Within PBEsol, Mg2SSe in P3m1 (uniaxially strained by +1% along [0001]) (remark: without LO-TO splitting) is found to have a highest optical phonon frequency at Γ of 330 1/cm.
SnSi5C6 in P3m1 (at 1.5 GPa) was studied in PBEsol (remark: without LO-TO splitting), where its highest optical phonon frequency at Γ equals 941 1/cm.
Within LDA, potassium calcium fluoride in Pm-3m (remark: without LO-TO splitting) is found to have a highest optical phonon frequency at Γ of 478 1/cm.
Within PET-OMAD-S (machine-learned potential), AuCuIn in F-43m (remark: without LO-TO splitting) is found to have a highest optical phonon frequency at Γ of 155 1/cm.